Relaxed structures from a DFT study of Ni at the coincidence interface of Mo(110) with N-terminated WC-type TaN(0001)

They can include metastable forms and reference structures, such as a clean host or a free molecule. Learned potentials proposed many of the starting structures, and made any amorphous part.

A periodic cell (Mo88N56NiTa42), relaxed in r2SCAN with the first 43 atoms held:
187
Lattice="0 7.7175 0 -13.6428 0 0 0.6107 1.8029 22.695" pbc="T T T"
Ta -2.503 2.002 19.205
Ta -5.38 2.527 19.199
Ta -0.578 4.255 19.222
Ta -3.467 4.739 19.202
Ta -6.343 5.292 19.223
Ta -1.54 6.986 19.209
Ta -4.421 7.488 19.194
Ta -7.311 8.058 19.226
Ta 0.396 9.234 19.241
Ta -8.296 3.112 19.259
Ta -11.268 3.704 19.316
Ta -9.288 5.874 19.284
Ta -12.262 6.477 19.276
Ta -10.272 8.638 19.3
N -6.949 1.996 20.497
N -7.91 4.771 20.52
N -5.987 6.945 20.514
N -8.869 7.511 20.513
N -9.873 2.564 20.58
N -13.005 3.226 20.629
N -2.207 3.646 20.614
N -5.044 4.138 20.58
N -0.305 5.943 20.621
N -3.147 6.373 20.606
N -12.034 8.201 20.637
N -1.248 8.647 20.626
N -4.09 9.1 20.596
N -10.993 5.407 20.696
Mo -2.553 1.939 22.058
Mo -5.4 2.187 22.071
Mo -0.736 4.326 22.074
Mo -3.5 4.634 22.053
Mo -12.505 6.724 22.143
Mo -1.613 6.983 22.061
Mo -4.436 7.294 22.051
Mo 0.211 9.377 22.099
Mo -10.798 1.793 22.237
Mo -8.129 2.03 22.219
Mo -9.119 4.539 22.16
Mo -6.352 4.677 22.176
Mo -9.86 7.12 22.222
Mo -7.203 7.239 22.205
Mo -11.783 4.179 22.285
Mo -2.378 1.401 1.632
Mo -7.857 1.482 1.629
Mo -5.098 1.482 1.615
Mo -3.279 4.01 1.612
Mo -6.013 4.058 1.609
Mo -1.46 6.504 1.643
Mo -6.922 6.632 1.629
Mo -4.193 6.612 1.605
Mo -0.557 3.905 1.681
Mo -8.783 4.028 1.663
Mo -12.415 6.467 1.738
Mo -9.679 6.579 1.743
Mo -13.321 1.314 1.757
Mo -10.589 1.392 1.766
Mo -11.493 3.925 1.75
Mo -6.94 2.743 3.88
Mo -4.217 2.746 3.864
Mo -1.497 2.727 3.911
Mo -13.314 5.269 3.946
Mo -7.839 5.291 3.905
Mo -5.132 5.327 3.882
Mo -2.405 5.304 3.887
Mo -8.745 7.844 3.938
Mo -6.035 7.896 3.878
Mo -3.307 7.88 3.873
Mo -0.586 7.853 3.929
Mo -12.4 2.689 3.978
Mo -9.65 2.689 3.952
Mo -10.567 5.259 3.953
Mo -11.486 7.832 3.975
Mo -5.134 1.418 6.074
Mo -2.395 1.449 6.105
Mo -6.044 3.975 6.086
Mo -3.303 4.02 6.1
Mo -4.224 6.578 6.099
Mo -1.491 6.598 6.131
Mo -13.321 1.442 6.166
Mo -10.556 1.383 6.184
Mo -7.845 1.38 6.167
Mo -11.486 3.988 6.174
Mo -8.747 3.963 6.155
Mo -0.589 4.026 6.154
Mo -9.668 6.537 6.157
Mo -12.409 6.571 6.166
Mo -6.972 6.56 6.159
Mo -4.21 2.746 8.272
Mo -7.858 5.156 8.349
Mo -5.14 5.246 8.312
Mo -3.292 7.961 8.311
Mo -6.974 2.545 8.361
Mo -9.66 2.589 8.374
Mo -12.36 2.714 8.405
Mo -1.476 2.824 8.391
Mo -13.279 5.319 8.41
Mo -10.52 5.26 8.383
Mo -2.4 5.401 8.369
Mo -6.046 7.739 8.387
Mo -11.475 7.825 8.392
Mo -0.567 7.93 8.408
Ni -8.851 7.689 8.486
Mo -10.25 1.007 10.609
Mo -13.171 1.435 10.626
Mo -2.432 1.804 10.604
Mo -5.35 2.569 10.623
Mo -8.332 3.232 10.64
Mo -11.241 3.763 10.627
Mo -0.482 4.116 10.615
Mo -3.412 4.567 10.625
Mo -6.358 5.388 10.643
Mo -9.291 6 10.643
Mo -12.197 6.452 10.628
Mo -1.455 6.807 10.606
Mo -4.372 7.406 10.621
Mo -7.372 8.167 10.617
N -4.111 1.406 12.004
N -7.058 2.058 12.044
N -9.953 2.631 12.047
N -2.129 3.59 12.027
N -5.106 4.212 12.037
N -3.119 6.342 12.012
N -6.098 7.011 12.039
N -1.153 8.567 12.036
N -12.85 3.114 12.055
N -8.026 4.842 12.069
N -10.911 5.379 12.056
N -0.179 5.837 12.053
N -8.998 7.601 12.081
N -11.882 8.108 12.055
Ta -2.482 1.972 13.437
Ta -5.415 2.557 13.443
Ta -3.459 4.731 13.44
Ta -1.503 6.939 13.444
Ta -4.436 7.5 13.437
Ta -13.196 1.457 13.461
Ta -8.339 3.148 13.47
Ta -11.25 3.691 13.473
Ta -0.526 4.198 13.454
Ta -6.394 5.333 13.458
Ta -9.31 5.91 13.479
Ta -12.222 6.436 13.47
Ta -7.369 8.104 13.457
Ta -10.283 8.663 13.472
N -4.107 1.444 14.876
N -7.037 2.023 14.903
N -9.96 2.586 14.928
N -12.87 3.119 14.914
N -2.154 3.647 14.883
N -5.084 4.207 14.886
N -8.013 4.787 14.917
N -10.93 5.337 14.929
N -0.202 5.866 14.902
N -3.131 6.402 14.877
N -6.061 6.976 14.893
N -8.988 7.548 14.926
N -11.9 8.088 14.922
N -1.178 8.615 14.889
Ta -2.483 2.001 16.321
Ta -5.408 2.552 16.323
Ta -0.534 4.219 16.342
Ta -3.457 4.753 16.32
Ta -6.384 5.314 16.338
Ta -1.508 6.968 16.329
Ta -4.432 7.509 16.317
Ta -7.36 8.076 16.347
Ta 0.44 1.47 16.355
Ta -8.335 3.121 16.364
Ta -11.256 3.681 16.386
Ta -9.31 5.882 16.378
Ta -12.229 6.436 16.372
Ta -10.284 8.642 16.382
N -4.1 1.439 17.746
N -3.131 6.404 17.749
N -7.023 2.005 17.766
N -9.96 2.575 17.825
N -12.885 3.144 17.804
N -2.163 3.658 17.759
N -5.073 4.196 17.753
N -8.003 4.768 17.788
N -10.941 5.337 17.836
N -0.217 5.89 17.785
N -6.044 6.956 17.755
N -8.984 7.527 17.801
N -11.914 8.102 17.816
N -1.19 8.633 17.769

A periodic cell (Mo88N56NiTa42), relaxed in r2SCAN with the first 43 atoms held:
187
Lattice="0 7.7175 0 -13.6428 0 0 0.6107 1.8029 22.695" pbc="T T T"
Ta -2.503 2.002 19.205
Ta -5.38 2.527 19.199
Ta -0.578 4.255 19.222
Ta -3.467 4.739 19.202
Ta -6.343 5.292 19.223
Ta -1.54 6.986 19.209
Ta -4.421 7.488 19.194
Ta -7.311 8.058 19.226
Ta 0.396 9.234 19.241
Ta -8.296 3.112 19.259
Ta -11.268 3.704 19.316
Ta -9.288 5.874 19.284
Ta -12.262 6.477 19.276
Ta -10.272 8.638 19.3
N -6.949 1.996 20.497
N -7.91 4.771 20.52
N -5.987 6.945 20.514
N -8.869 7.511 20.513
N -9.873 2.564 20.58
N -13.005 3.226 20.629
N -2.207 3.646 20.614
N -5.044 4.138 20.58
N -0.305 5.943 20.621
N -3.147 6.373 20.606
N -12.034 8.201 20.637
N -1.248 8.647 20.626
N -4.09 9.1 20.596
N -10.993 5.407 20.696
Mo -2.553 1.939 22.058
Mo -5.4 2.187 22.071
Mo -0.736 4.326 22.074
Mo -3.5 4.634 22.053
Mo -12.505 6.724 22.143
Mo -1.613 6.983 22.061
Mo -4.436 7.294 22.051
Mo 0.211 9.377 22.099
Mo -10.798 1.793 22.237
Mo -8.129 2.03 22.219
Mo -9.119 4.539 22.16
Mo -6.352 4.677 22.176
Mo -9.86 7.12 22.222
Mo -7.203 7.239 22.205
Mo -11.783 4.179 22.285
Mo -2.379 1.406 1.633
Mo -7.859 1.487 1.626
Mo -5.102 1.489 1.615
Mo -3.281 4.015 1.612
Mo -6.016 4.061 1.61
Mo -1.463 6.511 1.643
Mo -6.924 6.637 1.629
Mo -4.194 6.616 1.605
Mo -11.498 3.932 1.749
Mo -0.561 3.914 1.68
Mo -8.786 4.032 1.661
Mo -12.417 6.473 1.739
Mo -9.683 6.585 1.742
Mo -13.324 1.32 1.758
Mo -10.592 1.398 1.768
Mo -9.659 2.698 3.946
Mo -1.502 2.737 3.91
Mo -6.947 2.751 3.889
Mo -4.22 2.758 3.861
Mo -7.844 5.305 3.895
Mo -5.127 5.335 3.872
Mo -2.406 5.317 3.888
Mo -8.75 7.858 3.936
Mo -6.046 7.913 3.885
Mo -3.314 7.895 3.877
Mo -0.589 7.864 3.934
Mo -12.412 2.705 3.971
Mo -13.314 5.278 3.951
Mo -10.569 5.271 3.96
Mo -11.492 7.841 3.969
Mo -5.141 1.442 6.092
Mo -2.4 1.469 6.107
Mo -6.048 3.994 6.075
Mo -3.304 4.038 6.098
Mo -6.954 6.554 6.117
Mo -4.225 6.6 6.094
Mo -1.501 6.619 6.131
Mo -10.586 1.417 6.164
Mo -7.882 1.425 6.182
Mo -13.326 1.457 6.164
Mo -11.479 3.985 6.185
Mo -8.764 3.972 6.165
Mo -0.594 4.043 6.154
Mo -12.41 6.59 6.171
Mo -9.666 6.556 6.159
Mo -4.199 2.791 8.274
Mo -7.903 5.118 8.343
Mo -5.143 5.274 8.299
Mo -3.308 7.984 8.329
Mo -6.966 2.599 8.402
Mo -12.394 2.736 8.404
Mo -1.488 2.839 8.395
Mo -10.582 5.222 8.377
Mo -13.285 5.351 8.406
Mo -2.397 5.429 8.37
Mo -8.774 7.764 8.364
Mo -6.061 7.788 8.353
Mo -11.427 7.886 8.396
Mo -0.559 7.952 8.403
Ni -9.767 2.65 8.47
Mo -10.251 1.019 10.642
Mo -13.154 1.432 10.62
Mo -2.423 1.802 10.603
Mo -5.343 2.528 10.618
Mo -8.329 3.196 10.62
Mo -11.207 3.722 10.61
Mo -0.486 4.126 10.617
Mo -3.398 4.567 10.619
Mo -6.35 5.375 10.633
Mo -9.295 5.974 10.635
Mo -12.201 6.471 10.625
Mo -1.445 6.81 10.607
Mo -4.365 7.363 10.629
Mo -7.34 8.153 10.656
N -4.104 1.388 12.004
N -2.122 3.583 12.024
N -5.098 4.192 12.024
N -8.02 4.814 12.046
N -10.911 5.366 12.047
N -0.171 5.835 12.048
N -3.101 6.33 12.017
N -1.145 8.563 12.041
N -7.062 2.056 12.052
N -9.954 2.626 12.082
N -12.843 3.112 12.052
N -6.08 6.985 12.057
N -8.986 7.59 12.065
N -11.871 8.104 12.053
Ta -2.476 1.964 13.437
Ta -5.409 2.546 13.441
Ta -3.453 4.721 13.438
Ta -1.495 6.935 13.445
Ta -4.43 7.489 13.441
Ta -13.189 1.454 13.462
Ta -8.336 3.14 13.467
Ta -11.247 3.686 13.472
Ta -0.52 4.192 13.453
Ta -6.387 5.319 13.454
Ta -9.305 5.897 13.473
Ta -12.216 6.429 13.467
Ta -7.363 8.092 13.468
Ta -10.275 8.655 13.48
N -4.103 1.438 14.877
N -7.033 2.016 14.904
N -9.956 2.581 14.932
N -12.866 3.115 14.914
N -2.149 3.642 14.881
N -5.08 4.2 14.884
N -8.009 4.779 14.916
N -10.927 5.332 14.928
N -0.197 5.861 14.902
N -3.125 6.395 14.878
N -6.055 6.965 14.895
N -8.984 7.539 14.924
N -11.896 8.083 14.922
N -1.173 8.61 14.89
Ta -2.48 1.997 16.321
Ta -5.405 2.547 16.323
Ta -0.531 4.216 16.341
Ta -3.454 4.749 16.319
Ta -6.381 5.308 16.338
Ta -1.505 6.964 16.329
Ta -4.429 7.504 16.318
Ta -7.356 8.071 16.349
Ta -13.2 1.467 16.355
Ta -8.332 3.116 16.364
Ta -11.254 3.678 16.387
Ta -9.307 5.877 16.376
Ta -12.226 6.432 16.372
Ta -10.281 8.637 16.384
N -4.098 1.437 17.746
N -3.129 6.401 17.749
N -7.022 2.002 17.766
N -9.959 2.573 17.825
N -12.883 3.142 17.805
N -2.161 3.657 17.759
N -5.072 4.194 17.753
N -8.001 4.766 17.787
N -10.939 5.335 17.836
N -0.215 5.888 17.785
N -6.042 6.952 17.755
N -8.982 7.524 17.802
N -11.913 8.1 17.817
N -1.189 8.631 17.769

A periodic cell (Mo88N56NiTa42), relaxed in r2SCAN with the first 43 atoms held:
187
Lattice="0 7.7175 0 -13.6428 0 0 0.6107 1.8029 22.695" pbc="T T T"
Ta -2.503 2.002 19.205
Ta -5.38 2.527 19.199
Ta -0.578 4.255 19.222
Ta -3.467 4.739 19.202
Ta -6.343 5.292 19.223
Ta -1.54 6.986 19.209
Ta -4.421 7.488 19.194
Ta -7.311 8.058 19.226
Ta 0.396 9.234 19.241
Ta -8.296 3.112 19.259
Ta -11.268 3.704 19.316
Ta -9.288 5.874 19.284
Ta -12.262 6.477 19.276
Ta -10.272 8.638 19.3
N -6.949 1.996 20.497
N -7.91 4.771 20.52
N -5.987 6.945 20.514
N -8.869 7.511 20.513
N -9.873 2.564 20.58
N -13.005 3.226 20.629
N -2.207 3.646 20.614
N -5.044 4.138 20.58
N -0.305 5.943 20.621
N -3.147 6.373 20.606
N -12.034 8.201 20.637
N -1.248 8.647 20.626
N -4.09 9.1 20.596
N -10.993 5.407 20.696
Mo -2.553 1.939 22.058
Mo -5.4 2.187 22.071
Mo -0.736 4.326 22.074
Mo -3.5 4.634 22.053
Mo -12.505 6.724 22.143
Mo -1.613 6.983 22.061
Mo -4.436 7.294 22.051
Mo 0.211 9.377 22.099
Mo -10.798 1.793 22.237
Mo -8.129 2.03 22.219
Mo -9.119 4.539 22.16
Mo -6.352 4.677 22.176
Mo -9.86 7.12 22.222
Mo -7.203 7.239 22.205
Mo -11.783 4.179 22.285
Mo -2.383 1.433 1.637
Mo -7.859 1.507 1.626
Mo -5.098 1.511 1.616
Mo -3.283 4.043 1.618
Mo -6.011 4.084 1.608
Mo -1.469 6.54 1.645
Mo -4.191 6.64 1.606
Mo -6.922 6.658 1.628
Mo -0.566 3.939 1.683
Mo -8.787 4.051 1.659
Mo -12.424 6.496 1.741
Mo -9.682 6.604 1.738
Mo -13.328 1.345 1.762
Mo -10.593 1.42 1.765
Mo -11.5 3.953 1.751
Mo -9.648 2.745 3.947
Mo -6.937 2.81 3.881
Mo -4.218 2.816 3.864
Mo -1.508 2.784 3.923
Mo -13.329 5.325 3.947
Mo -10.572 5.317 3.949
Mo -7.837 5.353 3.89
Mo -5.128 5.396 3.88
Mo -2.418 5.371 3.91
Mo -8.74 7.912 3.936
Mo -3.312 7.945 3.887
Mo -0.597 7.911 3.941
Mo -6.03 7.967 3.874
Mo -12.415 2.746 3.971
Mo -11.491 7.883 3.97
Mo -2.417 1.548 6.132
Mo -5.122 1.562 6.078
Mo -8.751 4.058 6.128
Mo -6.035 4.096 6.096
Mo -3.319 4.13 6.122
Mo -9.66 6.62 6.146
Mo -6.942 6.656 6.138
Mo -4.248 6.721 6.134
Mo -13.335 1.508 6.17
Mo -10.578 1.475 6.156
Mo -7.808 1.478 6.156
Mo -11.505 4.054 6.157
Mo -0.602 4.096 6.167
Mo -12.418 6.634 6.165
Mo -1.508 6.682 6.152
Mo -9.674 2.707 8.336
Mo -4.246 2.917 8.325
Mo -5.147 5.501 8.318
Ni -5.964 8.071 8.251
Mo -12.379 2.75 8.402
Mo -6.979 2.805 8.359
Mo -1.494 2.888 8.41
Mo -10.573 5.287 8.355
Mo -7.857 5.33 8.355
Mo -13.302 5.364 8.414
Mo -2.426 5.495 8.388
Mo -11.489 7.866 8.375
Mo -8.748 7.873 8.381
Mo -0.573 7.983 8.41
Mo -3.323 8.091 8.362
Mo -10.251 1.004 10.631
Mo -13.167 1.437 10.631
Mo -2.424 1.772 10.594
Mo -5.336 2.388 10.625
Mo -11.22 3.745 10.636
Mo -0.476 4.124 10.624
Mo -3.373 4.482 10.604
Mo -9.274 5.95 10.649
Mo -12.189 6.455 10.631
Mo -1.453 6.805 10.612
Mo -4.415 7.2 10.563
Mo -7.299 8.066 10.596
Mo -8.308 3.161 10.652
Mo -6.299 5.194 10.652
N -4.078 1.332 12.016
N -7.055 1.986 12.037
N -2.111 3.557 12.044
N -5.064 4.093 12.017
N -3.106 6.296 12.01
N -6.068 6.89 12.034
N -1.146 8.541 12.047
N -9.952 2.601 12.065
N -12.839 3.102 12.06
N -8.028 4.777 12.07
N -10.909 5.355 12.067
N -0.17 5.821 12.054
N -8.971 7.566 12.051
N -11.873 8.09 12.059
Ta -2.47 1.936 13.438
Ta -5.401 2.49 13.442
Ta -3.446 4.686 13.436
Ta -1.494 6.911 13.445
Ta -4.424 7.444 13.424
Ta -7.35 8.047 13.449
Ta -13.186 1.435 13.464
Ta -8.33 3.104 13.472
Ta -11.242 3.667 13.479
Ta -0.517 4.175 13.458
Ta -6.379 5.27 13.456
Ta -9.299 5.874 13.478
Ta -12.213 6.414 13.472
Ta -10.269 8.631 13.474
N -4.097 1.406 14.874
N -7.027 1.981 14.9
N -9.951 2.56 14.931
N -12.863 3.1 14.918
N -2.145 3.62 14.884
N -5.073 4.167 14.882
N -8.003 4.752 14.917
N -10.922 5.316 14.932
N -0.194 5.846 14.905
N -3.122 6.371 14.874
N -6.051 6.934 14.887
N -8.976 7.517 14.922
N -11.892 8.069 14.924
N -1.169 8.59 14.893
Ta -2.477 1.981 16.322
Ta -5.402 2.526 16.322
Ta -0.528 4.204 16.343
Ta -3.452 4.731 16.318
Ta -6.377 5.288 16.337
Ta -1.503 6.95 16.329
Ta -4.426 7.485 16.314
Ta -7.352 8.051 16.344
Ta -13.197 1.455 16.356
Ta -8.328 3.098 16.364
Ta -11.25 3.665 16.388
Ta -9.303 5.862 16.377
Ta -12.223 6.42 16.373
Ta -10.277 8.624 16.382
N -4.097 1.427 17.745
N -3.129 6.393 17.748
N -7.02 1.992 17.764
N -9.956 2.564 17.825
N -12.881 3.135 17.805
N -2.16 3.649 17.759
N -5.07 4.183 17.753
N -7.999 4.756 17.787
N -10.937 5.328 17.836
N -0.214 5.882 17.786
N -6.041 6.942 17.753
N -8.979 7.516 17.8
N -11.91 8.094 17.817
N -1.187 8.624 17.77

A periodic cell (Mo88N56NiTa42), relaxed in r2SCAN with the first 43 atoms held:
187
Lattice="0 7.7175 0 -13.6428 0 0 0.6107 1.8029 22.695" pbc="T T T"
Ta -2.503 2.002 19.205
Ta -5.38 2.527 19.199
Ta -0.578 4.255 19.222
Ta -3.467 4.739 19.202
Ta -6.343 5.292 19.223
Ta -1.54 6.986 19.209
Ta -4.421 7.488 19.194
Ta -7.311 8.058 19.226
Ta 0.396 9.234 19.241
Ta -8.296 3.112 19.259
Ta -11.268 3.704 19.316
Ta -9.288 5.874 19.284
Ta -12.262 6.477 19.276
Ta -10.272 8.638 19.3
N -6.949 1.996 20.497
N -7.91 4.771 20.52
N -5.987 6.945 20.514
N -8.869 7.511 20.513
N -9.873 2.564 20.58
N -13.005 3.226 20.629
N -2.207 3.646 20.614
N -5.044 4.138 20.58
N -0.305 5.943 20.621
N -3.147 6.373 20.606
N -12.034 8.201 20.637
N -1.248 8.647 20.626
N -4.09 9.1 20.596
N -10.993 5.407 20.696
Mo -2.553 1.939 22.058
Mo -5.4 2.187 22.071
Mo -0.736 4.326 22.074
Mo -3.5 4.634 22.053
Mo -12.505 6.724 22.143
Mo -1.613 6.983 22.061
Mo -4.436 7.294 22.051
Mo 0.211 9.377 22.099
Mo -10.798 1.793 22.237
Mo -8.129 2.03 22.219
Mo -9.119 4.539 22.16
Mo -6.352 4.677 22.176
Mo -9.86 7.12 22.222
Mo -7.203 7.239 22.205
Mo -11.783 4.179 22.285
Mo -2.378 1.412 1.633
Mo -7.856 1.489 1.624
Mo -5.094 1.492 1.612
Mo -3.276 4.02 1.612
Mo -6.011 4.066 1.606
Mo -1.462 6.518 1.643
Mo -6.919 6.641 1.625
Mo -4.187 6.618 1.604
Mo -11.497 3.936 1.748
Mo -0.561 3.917 1.679
Mo -8.783 4.034 1.657
Mo -12.419 6.478 1.734
Mo -9.68 6.586 1.736
Mo -13.322 1.325 1.76
Mo -10.591 1.403 1.761
Mo -9.654 2.709 3.934
Mo -1.499 2.743 3.914
Mo -6.935 2.765 3.879
Mo -4.213 2.769 3.862
Mo -13.32 5.289 3.943
Mo -10.57 5.277 3.946
Mo -7.837 5.313 3.894
Mo -5.115 5.346 3.867
Mo -2.398 5.322 3.891
Mo -8.745 7.87 3.922
Mo -6.026 7.92 3.869
Mo -3.305 7.902 3.877
Mo -0.59 7.873 3.931
Mo -12.413 2.71 3.964
Mo -11.488 7.847 3.968
Mo -10.579 1.435 6.143
Mo -7.838 1.426 6.126
Mo -5.122 1.46 6.087
Mo -2.395 1.482 6.119
Mo -8.757 4.004 6.146
Mo -6.034 4.018 6.08
Mo -3.296 4.053 6.103
Mo -9.663 6.565 6.143
Mo -6.933 6.584 6.097
Mo -4.209 6.615 6.097
Mo -1.494 6.63 6.141
Mo -13.322 1.466 6.171
Mo -11.492 4.014 6.162
Mo -0.587 4.043 6.159
Mo -12.416 6.599 6.168
Mo -4.201 2.825 8.293
Mo -5.118 5.329 8.294
Mo -8.789 7.781 8.329
Mo -6.05 7.83 8.343
Mo -3.3 8.011 8.346
Mo -9.669 2.648 8.354
Mo -12.369 2.723 8.421
Mo -6.96 2.659 8.362
Mo -1.472 2.852 8.412
Mo -10.594 5.24 8.389
Mo -7.87 5.219 8.354
Mo -13.291 5.334 8.408
Mo -2.384 5.446 8.382
Mo -11.457 7.842 8.375
Mo -0.568 7.969 8.433
Ni -12.198 6.514 10.381
Mo -10.313 1.034 10.642
Mo -13.135 1.429 10.649
Mo -2.417 1.805 10.616
Mo -5.337 2.494 10.632
Mo -0.458 4.158 10.623
Mo -3.394 4.555 10.625
Mo -6.339 5.345 10.637
Mo -9.329 5.965 10.649
Mo -1.428 6.791 10.632
Mo -4.367 7.353 10.631
Mo -8.326 3.216 10.658
Mo -11.218 3.783 10.659
Mo -7.355 8.153 10.652
N -4.098 1.374 12.008
N -2.132 3.574 12.04
N -5.096 4.175 12.02
N -3.112 6.326 12.019
N -6.088 6.978 12.045
N -1.143 8.556 12.046
N -7.059 2.044 12.062
N -9.94 2.628 12.07
N -12.85 3.124 12.067
N -8.019 4.819 12.071
N -10.861 5.32 12.136
N -0.251 5.812 12.123
N -9.001 7.588 12.063
N -11.866 8.162 12.113
Ta -2.478 1.959 13.445
Ta -5.41 2.535 13.449
Ta -3.461 4.711 13.444
Ta -12.221 6.426 13.398
Ta -4.435 7.48 13.444
Ta -13.186 1.456 13.47
Ta -8.329 3.135 13.481
Ta -11.239 3.692 13.487
Ta -0.531 4.191 13.466
Ta -6.388 5.313 13.458
Ta -9.305 5.893 13.483
Ta -1.505 6.925 13.455
Ta -7.365 8.087 13.468
Ta -10.283 8.657 13.482
N -4.106 1.432 14.882
N -7.031 2.009 14.91
N -9.954 2.579 14.94
N -12.869 3.114 14.928
N -2.155 3.637 14.891
N -5.083 4.194 14.888
N -8.007 4.776 14.924
N -10.93 5.337 14.928
N -0.198 5.86 14.903
N -3.131 6.391 14.884
N -6.058 6.961 14.898
N -8.984 7.538 14.935
N -11.898 8.077 14.918
N -1.176 8.607 14.902
Ta -2.481 1.994 16.326
Ta -5.406 2.543 16.327
Ta -0.531 4.215 16.345
Ta -3.456 4.746 16.322
Ta -6.382 5.305 16.341
Ta -1.506 6.962 16.332
Ta -4.43 7.501 16.321
Ta -13.201 1.464 16.357
Ta -8.333 3.114 16.369
Ta -11.255 3.677 16.389
Ta -9.309 5.876 16.379
Ta -12.228 6.431 16.358
Ta -7.358 8.068 16.351
Ta -10.283 8.635 16.383
N -4.099 1.435 17.749
N -7.022 2.001 17.768
N -9.959 2.571 17.828
N -12.884 3.141 17.808
N -2.163 3.655 17.762
N -5.072 4.192 17.756
N -8.002 4.765 17.79
N -10.941 5.336 17.837
N -0.213 5.888 17.786
N -3.13 6.4 17.752
N -6.043 6.951 17.757
N -8.982 7.524 17.804
N -11.914 8.097 17.816
N -1.189 8.63 17.773
